Relaxed structures from a DFT study of interstitial Ag at the Lomer edge dislocation in Ge (Fd-3m)

They can include metastable forms and reference structures, such as a clean host or a free molecule. Learned potentials proposed many of the starting structures, and made any amorphous part.

The defect in the dipole's cell (AgGe560, charge +1), relaxed in r2SCAN:
561
Lattice="19.962 -20.1924 -2.0262 19.9653 20.1924 1.9898 0 0 16.0607" pbc="T T T"
Ge 20.055 -18.035 -0.015
Ge 22.159 -16.59 -0.018
Ge 18.179 -16.548 -0.015
Ge 20.49 -12.269 -0.015
Ge 24.499 -12.271 -0.02
Ge 16.582 -12.217 -0.014
Ge 12.656 -12.093 -0.011
Ge 10.644 -10.768 -0.01
Ge 14.659 -10.769 -0.013
Ge 18.556 -10.797 -0.015
Ge 22.498 -10.821 -0.018
Ge 26.568 -10.848 -0.021
Ge 8.648 -6.776 -0.007
Ge 12.64 -6.775 -0.01
Ge 16.514 -6.612 -0.012
Ge 20.386 -6.494 -0.017
Ge 24.419 -6.452 -0.021
Ge 28.555 -6.301 -0.026
Ge 32.663 -6.301 -0.029
Ge 10.643 -5.477 -0.008
Ge 6.785 -5.268 -0.006
Ge 14.504 -5.268 -0.01
Ge 18.348 -5.059 -0.015
Ge 22.326 -5.036 -0.017
Ge 26.392 -4.957 -0.021
Ge 34.824 -4.957 -0.027
Ge 30.608 -4.765 -0.029
Ge 9.399 -1.313 -0.008
Ge 11.89 -1.314 -0.008
Ge 5.642 -0.823 -0.002
Ge 15.646 -0.822 -0.013
Ge 1.615 -0.747 0.001
Ge 19.675 -0.747 -0.015
Ge 23.711 -0.694 -0.016
Ge 37.508 -0.693 -0.03
Ge 27.81 -0.555 -0.019
Ge 33.409 -0.555 -0.025
Ge 19.692 -19.444 1.992
Ge 22.337 -15.156 1.989
Ge 18.36 -15.13 1.992
Ge 20.397 -13.697 1.99
Ge 24.427 -13.738 1.987
Ge 16.518 -13.585 1.996
Ge 10.644 -9.431 1.998
Ge 14.659 -9.428 1.994
Ge 18.555 -9.402 1.993
Ge 22.497 -9.367 1.988
Ge 26.568 -9.34 1.984
Ge 30.608 -9.331 1.982
Ge 8.632 -8.107 2
Ge 12.655 -8.106 1.997
Ge 16.583 -7.982 1.994
Ge 20.483 -7.922 1.991
Ge 24.497 -7.918 1.986
Ge 28.582 -7.822 1.983
Ge 10.644 -4.176 1.999
Ge 6.873 -3.907 2.001
Ge 14.417 -3.907 1.998
Ge 18.165 -3.642 1.992
Ge 22.144 -3.601 1.989
Ge 26.258 -3.494 1.986
Ge 34.96 -3.495 1.98
Ge 30.61 -3.23 1.979
Ge 8.873 -2.6 2
Ge 12.416 -2.602 1.999
Ge 5.197 -2.22 2.005
Ge 16.092 -2.219 1.994
Ge 20.039 -2.155 1.992
Ge 24.059 -2.112 1.99
Ge 37.157 -2.111 1.975
Ge 28.229 -1.972 1.986
Ge 32.988 -1.972 1.98
Ge 8.277 1.971 2.004
Ge 13.012 1.971 1.997
Ge 4.111 2.112 2.008
Ge 17.179 2.113 1.993
Ge 21.198 2.157 1.991
Ge 25.147 2.222 1.988
Ge 36.072 2.224 1.978
Ge 28.834 2.6 1.988
Ge 32.384 2.598 1.987
Ge 10.644 3.241 2.001
Ge 6.307 3.497 2.004
Ge 14.981 3.496 1.997
Ge 19.093 3.603 1.993
Ge 23.073 3.644 1.99
Ge 26.829 3.902 1.982
Ge 34.387 3.902 1.978
Ge 30.609 4.169 1.982
Ge 8.62 7.829 2.003
Ge 12.671 7.828 2
Ge 16.754 7.921 1.997
Ge 20.764 7.923 1.992
Ge 24.671 7.976 1.984
Ge 28.598 8.098 1.982
Ge 10.645 9.336 2.003
Ge 14.684 9.344 2
Ge 18.754 9.371 1.996
Ge 22.697 9.396 1.986
Ge 26.594 9.422 1.984
Ge 24.74 13.581 1.985
Ge 16.836 13.739 1.996
Ge 20.867 13.699 1.991
Ge 22.905 15.133 1.989
Ge 18.927 15.158 1.993
Ge 20.056 -18.035 3.998
Ge 22.159 -16.59 3.996
Ge 18.182 -16.545 3.998
Ge 20.49 -12.27 3.997
Ge 24.501 -12.269 3.993
Ge 16.586 -12.212 4.001
Ge 12.658 -12.089 4.003
Ge 10.644 -10.766 4.006
Ge 14.661 -10.766 4.002
Ge 18.558 -10.795 4
Ge 22.499 -10.82 3.994
Ge 26.569 -10.845 3.991
Ge 8.648 -6.777 4.008
Ge 12.64 -6.775 4.004
Ge 16.514 -6.612 4.003
Ge 20.387 -6.495 3.997
Ge 24.42 -6.452 3.994
Ge 28.554 -6.302 3.991
Ge 32.663 -6.302 3.988
Ge 10.643 -5.477 4.007
Ge 6.785 -5.268 4.008
Ge 14.504 -5.268 4.005
Ge 18.349 -5.059 4
Ge 22.326 -5.036 3.996
Ge 26.392 -4.957 3.992
Ge 34.824 -4.957 3.986
Ge 30.608 -4.771 3.984
Ge 9.399 -1.313 4.007
Ge 11.89 -1.314 4.007
Ge 5.641 -0.823 4.013
Ge 15.647 -0.822 4.002
Ge 1.613 -0.747 4.015
Ge 19.677 -0.747 3.999
Ge 23.715 -0.693 3.996
Ge 37.503 -0.692 3.981
Ge 27.817 -0.551 3.989
Ge 33.402 -0.55 3.982
Ge 7.868 0.554 4.011
Ge 13.42 0.555 4.004
Ge 3.767 0.694 4.015
Ge 17.521 0.696 4
Ge 21.559 0.749 3.997
Ge 25.589 0.824 3.994
Ge 35.63 0.826 3.983
Ge 29.362 1.305 3.989
Ge 31.855 1.305 3.988
Ge 10.645 4.777 4.008
Ge 6.438 4.959 4.012
Ge 14.853 4.959 4.005
Ge 18.916 5.037 4
Ge 22.894 5.062 3.995
Ge 26.746 5.264 3.99
Ge 34.471 5.263 3.986
Ge 30.61 5.472 3.989
Ge 8.594 6.31 4.01
Ge 12.695 6.309 4.007
Ge 16.824 6.454 4.004
Ge 20.856 6.495 3.998
Ge 24.734 6.607 3.993
Ge 28.611 6.768 3.99
Ge 32.607 6.77 3.987
Ge 18.757 10.824 4.002
Ge 22.699 10.792 3.993
Ge 26.595 10.763 3.991
Ge 14.686 10.852 4.005
Ge 24.67 12.21 3.992
Ge 16.756 12.274 4.004
Ge 20.769 12.271 3.997
Ge 12.671 12.37 4.006
Ge 23.09 16.55 3.997
Ge 19.11 16.592 4.001
Ge 21.214 18.037 3.998
Ge 19.699 -19.442 6.007
Ge 22.339 -15.155 6.004
Ge 18.364 -15.126 6.004
Ge 20.4 -13.695 6.004
Ge 24.428 -13.736 6
Ge 16.521 -13.582 6.009
Ge 10.644 -9.431 6.013
Ge 14.659 -9.428 6.01
Ge 18.555 -9.402 6.009
Ge 22.495 -9.37 6.002
Ge 26.567 -9.342 6
Ge 30.608 -9.333 5.997
Ge 8.632 -8.107 6.016
Ge 12.655 -8.105 6.012
Ge 16.583 -7.982 6.01
Ge 20.483 -7.922 6.006
Ge 24.495 -7.921 5.999
Ge 28.581 -7.825 5.995
Ge 10.644 -4.176 6.014
Ge 6.873 -3.907 6.016
Ge 14.417 -3.907 6.012
Ge 18.164 -3.643 6.007
Ge 22.142 -3.602 6.003
Ge 26.255 -3.493 5.998
Ge 34.964 -3.493 5.992
Ge 30.61 -3.209 5.976
Ge 8.873 -2.6 6.014
Ge 12.416 -2.602 6.014
Ge 5.197 -2.22 6.02
Ge 16.091 -2.219 6.009
Ge 20.038 -2.155 6.007
Ge 24.056 -2.111 6.003
Ge 37.161 -2.11 5.988
Ge 28.221 -1.965 5.996
Ge 32.996 -1.965 5.989
Ge 8.277 1.97 6.019
Ge 13.012 1.97 6.011
Ge 4.112 2.112 6.022
Ge 17.179 2.113 6.007
Ge 21.197 2.157 6.004
Ge 25.142 2.227 5.996
Ge 36.076 2.228 5.986
Ge 28.836 2.597 5.993
Ge 32.382 2.595 5.992
Ge 10.644 3.241 6.016
Ge 6.307 3.497 6.019
Ge 14.981 3.496 6.012
Ge 19.093 3.603 6.008
Ge 23.07 3.647 6.003
Ge 26.83 3.901 5.998
Ge 34.386 3.9 5.994
Ge 30.609 4.169 5.997
Ge 8.621 7.83 6.017
Ge 12.671 7.83 6.014
Ge 16.752 7.923 6.011
Ge 20.764 7.923 6.004
Ge 24.667 7.981 5.998
Ge 28.597 8.103 5.996
Ge 10.645 9.338 6.015
Ge 14.683 9.347 6.012
Ge 18.754 9.371 6.008
Ge 22.695 9.399 6.001
Ge 26.592 9.424 5.998
Ge 24.74 13.58 6
Ge 16.835 13.74 6.011
Ge 20.867 13.698 6.006
Ge 22.904 15.132 6.004
Ge 18.927 15.157 6.007
Ge 30.608 -4.779 7.949
Ge 20.06 -18.033 8.014
Ge 22.162 -16.588 8.011
Ge 18.189 -16.539 8.011
Ge 20.49 -12.27 8.013
Ge 24.5 -12.271 8.009
Ge 16.585 -12.214 8.018
Ge 12.657 -12.089 8.019
Ge 10.644 -10.766 8.021
Ge 14.661 -10.767 8.018
Ge 18.558 -10.795 8.017
Ge 22.498 -10.82 8.01
Ge 26.568 -10.847 8.007
Ge 8.648 -6.777 8.023
Ge 12.64 -6.775 8.02
Ge 16.514 -6.612 8.018
Ge 20.385 -6.496 8.012
Ge 24.415 -6.457 8.007
Ge 28.548 -6.309 8.008
Ge 32.67 -6.31 8.006
Ge 10.643 -5.477 8.022
Ge 6.785 -5.268 8.024
Ge 14.503 -5.268 8.02
Ge 18.347 -5.059 8.014
Ge 22.324 -5.036 8.01
Ge 26.386 -4.962 8.001
Ge 34.83 -4.963 7.994
Ge 9.399 -1.314 8.022
Ge 11.89 -1.314 8.022
Ge 5.643 -0.824 8.028
Ge 15.645 -0.822 8.016
Ge 1.617 -0.747 8.03
Ge 19.672 -0.747 8.014
Ge 23.706 -0.693 8.009
Ge 37.512 -0.692 7.994
Ge 27.791 -0.539 7.993
Ge 33.427 -0.539 7.987
Ge 7.869 0.555 8.026
Ge 13.419 0.555 8.019
Ge 3.77 0.695 8.03
Ge 17.518 0.696 8.015
Ge 21.553 0.751 8.012
Ge 25.57 0.835 8.004
Ge 35.648 0.835 7.993
Ge 29.358 1.301 8.003
Ge 31.859 1.3 8.002
Ge 10.645 4.777 8.023
Ge 6.439 4.959 8.026
Ge 14.852 4.959 8.019
Ge 18.914 5.038 8.014
Ge 22.89 5.066 8.008
Ge 26.743 5.268 8
Ge 34.475 5.268 7.997
Ge 30.61 5.481 7.997
Ge 8.594 6.31 8.024
Ge 12.694 6.31 8.021
Ge 16.823 6.455 8.018
Ge 20.853 6.498 8.012
Ge 24.731 6.611 8.006
Ge 28.609 6.773 8.003
Ge 32.61 6.774 8
Ge 14.688 10.85 8.021
Ge 18.76 10.821 8.016
Ge 22.698 10.792 8.009
Ge 26.594 10.763 8.007
Ge 24.67 12.21 8.007
Ge 16.758 12.27 8.016
Ge 20.769 12.271 8.012
Ge 12.672 12.367 8.019
Ge 23.091 16.549 8.012
Ge 19.112 16.591 8.015
Ge 21.215 18.037 8.012
Ge 19.711 -19.44 10.023
Ge 22.339 -15.156 10.02
Ge 18.363 -15.127 10.023
Ge 20.399 -13.695 10.021
Ge 24.427 -13.737 10.016
Ge 16.52 -13.584 10.027
Ge 10.644 -9.43 10.029
Ge 14.659 -9.427 10.026
Ge 18.555 -9.401 10.024
Ge 22.495 -9.37 10.018
Ge 26.566 -9.344 10.014
Ge 30.608 -9.337 10.013
Ge 8.632 -8.106 10.031
Ge 12.655 -8.105 10.027
Ge 16.584 -7.982 10.026
Ge 20.483 -7.921 10.021
Ge 24.495 -7.921 10.017
Ge 28.581 -7.83 10.015
Ge 10.644 -4.177 10.03
Ge 6.875 -3.908 10.031
Ge 14.416 -3.908 10.027
Ge 18.159 -3.644 10.022
Ge 22.13 -3.606 10.019
Ge 26.206 -3.526 10.022
Ge 35.012 -3.526 10.015
Ge 30.612 -3.329 10.02
Ge 8.874 -2.6 10.03
Ge 12.415 -2.602 10.029
Ge 5.2 -2.22 10.036
Ge 16.088 -2.219 10.025
Ge 20.03 -2.153 10.023
Ge 24.035 -2.107 10.02
Ge 37.181 -2.106 10.005
Ge 28.118 -1.942 10.016
Ge 33.096 -1.945 10.01
Ge 8.278 1.971 10.034
Ge 13.011 1.971 10.027
Ge 4.114 2.113 10.037
Ge 17.176 2.114 10.023
Ge 21.193 2.159 10.019
Ge 25.131 2.235 10.009
Ge 36.087 2.236 9.998
Ge 28.83 2.618 9.986
Ge 32.388 2.616 9.984
Ge 10.644 3.241 10.03
Ge 6.309 3.497 10.033
Ge 14.979 3.497 10.027
Ge 19.089 3.604 10.023
Ge 23.063 3.653 10.016
Ge 26.819 3.911 10.01
Ge 34.398 3.911 10.007
Ge 30.61 4.181 10.005
Ge 8.62 7.828 10.032
Ge 12.671 7.828 10.029
Ge 16.753 7.921 10.026
Ge 20.764 7.923 10.02
Ge 24.668 7.979 10.015
Ge 28.597 8.102 10.012
Ge 10.645 9.336 10.03
Ge 14.684 9.345 10.027
Ge 18.754 9.371 10.024
Ge 22.695 9.398 10.017
Ge 26.592 9.424 10.015
Ge 24.741 13.58 10.015
Ge 16.841 13.734 10.024
Ge 20.868 13.697 10.021
Ge 22.906 15.132 10.018
Ge 18.929 15.157 10.021
Ag 30.605 -0.871 10.922
Ge 20.06 -18.033 12.032
Ge 22.162 -16.589 12.028
Ge 18.19 -16.537 12.035
Ge 20.49 -12.27 12.03
Ge 24.5 -12.271 12.024
Ge 16.585 -12.213 12.033
Ge 12.657 -12.089 12.035
Ge 10.644 -10.766 12.037
Ge 14.66 -10.767 12.033
Ge 18.558 -10.795 12.032
Ge 22.498 -10.82 12.026
Ge 26.568 -10.847 12.023
Ge 8.648 -6.777 12.039
Ge 12.64 -6.775 12.035
Ge 16.513 -6.612 12.034
Ge 20.385 -6.496 12.029
Ge 24.414 -6.46 12.028
Ge 28.546 -6.32 12.027
Ge 32.671 -6.321 12.025
Ge 10.643 -5.477 12.037
Ge 6.785 -5.268 12.039
Ge 14.503 -5.268 12.035
Ge 18.347 -5.059 12.031
Ge 22.324 -5.036 12.028
Ge 26.386 -4.967 12.036
Ge 34.83 -4.968 12.029
Ge 9.4 -1.314 12.038
Ge 11.889 -1.314 12.037
Ge 5.646 -0.823 12.044
Ge 15.642 -0.822 12.032
Ge 1.626 -0.747 12.046
Ge 19.663 -0.747 12.031
Ge 23.683 -0.697 12.031
Ge 37.535 -0.695 12.016
Ge 27.717 -0.528 12.041
Ge 33.5 -0.528 12.034
Ge 7.871 0.555 12.041
Ge 13.417 0.556 12.034
Ge 3.775 0.696 12.046
Ge 17.513 0.697 12.031
Ge 21.54 0.753 12.028
Ge 25.519 0.857 12.032
Ge 35.698 0.858 12.02
Ge 29.311 1.332 12
Ge 31.907 1.331 11.999
Ge 10.645 4.776 12.038
Ge 6.438 4.959 12.042
Ge 14.852 4.959 12.035
Ge 18.915 5.037 12.031
Ge 22.891 5.064 12.027
Ge 26.746 5.266 12.02
Ge 34.472 5.266 12.016
Ge 30.61 5.478 12.015
Ge 8.595 6.31 12.04
Ge 12.694 6.309 12.037
Ge 16.824 6.455 12.034
Ge 20.853 6.497 12.029
Ge 24.732 6.609 12.024
Ge 28.61 6.772 12.02
Ge 32.608 6.774 12.017
Ge 14.689 10.848 12.035
Ge 18.759 10.822 12.032
Ge 22.698 10.792 12.025
Ge 26.594 10.763 12.022
Ge 24.67 12.21 12.023
Ge 16.758 12.271 12.034
Ge 20.769 12.271 12.028
Ge 12.672 12.362 12.039
Ge 23.095 16.548 12.027
Ge 19.124 16.587 12.03
Ge 21.223 18.039 12.028
Ge 30.608 -4.806 12.054
Ge 19.695 -19.443 14.039
Ge 22.338 -15.155 14.036
Ge 18.364 -15.126 14.043
Ge 20.4 -13.694 14.038
Ge 24.427 -13.737 14.032
Ge 16.516 -13.587 14.038
Ge 10.644 -9.431 14.045
Ge 14.659 -9.428 14.041
Ge 18.555 -9.402 14.04
Ge 22.494 -9.371 14.035
Ge 26.565 -9.346 14.033
Ge 30.608 -9.335 14.03
Ge 8.632 -8.106 14.047
Ge 12.655 -8.105 14.043
Ge 16.583 -7.983 14.041
Ge 20.482 -7.922 14.037
Ge 24.494 -7.923 14.035
Ge 28.578 -7.832 14.036
Ge 10.644 -4.176 14.045
Ge 6.873 -3.907 14.047
Ge 14.416 -3.907 14.043
Ge 18.162 -3.642 14.038
Ge 22.138 -3.603 14.035
Ge 26.248 -3.493 14.034
Ge 34.971 -3.494 14.027
Ge 30.61 -3.216 14.018
Ge 8.873 -2.6 14.045
Ge 12.415 -2.602 14.045
Ge 16.09 -2.219 14.04
Ge 20.035 -2.154 14.038
Ge 24.049 -2.11 14.037
Ge 37.167 -2.109 14.023
Ge 28.21 -1.961 14.028
Ge 33.006 -1.961 14.022
Ge 8.278 1.971 14.05
Ge 13.011 1.971 14.043
Ge 17.176 2.114 14.039
Ge 21.193 2.159 14.038
Ge 25.126 2.234 14.048
Ge 36.091 2.234 14.036
Ge 10.644 3.241 14.046
Ge 6.309 3.497 14.05
Ge 14.979 3.497 14.043
Ge 19.09 3.604 14.039
Ge 23.061 3.655 14.04
Ge 26.829 3.894 14.021
Ge 34.388 3.894 14.017
Ge 30.609 4.175 14.021
Ge 8.62 7.828 14.048
Ge 12.671 7.828 14.045
Ge 16.753 7.921 14.042
Ge 20.765 7.922 14.037
Ge 24.668 7.979 14.031
Ge 28.598 8.102 14.028
Ge 10.645 9.335 14.048
Ge 14.684 9.345 14.044
Ge 18.754 9.371 14.04
Ge 22.695 9.399 14.033
Ge 26.593 9.424 14.03
Ge 24.741 13.58 14.031
Ge 16.842 13.732 14.045
Ge 20.869 13.697 14.037
Ge 22.906 15.133 14.035
Ge 18.93 15.157 14.039
Ge 5.199 -2.22 14.051
Ge 4.114 2.113 14.054
Ge 28.846 2.597 14.058
Ge 32.373 2.595 14.057
Ge 13.419 0.555 16.05
Ge 17.52 0.696 16.046
Ge 21.556 0.75 16.044
Ge 25.584 0.824 16.043
Ge 35.635 0.826 16.032
Ge 18.915 5.038 16.047
Ge 22.89 5.066 16.047
Ge 26.749 5.259 16.032
Ge 34.469 5.259 16.028
Ge 30.61 5.472 16.037
Ge 16.824 6.455 16.05
Ge 20.853 6.499 16.047
Ge 24.736 6.605 16.035
Ge 28.61 6.768 16.033
Ge 32.608 6.769 16.03
Ge 18.76 10.821 16.049
Ge 22.699 10.792 16.041
Ge 26.595 10.763 16.038
Ge 24.671 12.21 16.039
Ge 20.77 12.271 16.044
Ge 23.092 16.549 16.043
Ge 19.116 16.59 16.047
Ge 21.218 18.038 16.043
Ge 7.869 0.555 16.057
Ge 3.768 0.695 16.061
Ge 29.363 1.293 16.053
Ge 31.854 1.293 16.052
Ge 10.645 4.777 16.054
Ge 6.438 4.959 16.058
Ge 14.852 4.959 16.05
Ge 8.594 6.31 16.056
Ge 12.695 6.31 16.053
Ge 14.69 10.846 16.054
Ge 16.759 12.269 16.052
Ge 12.675 12.36 16.06
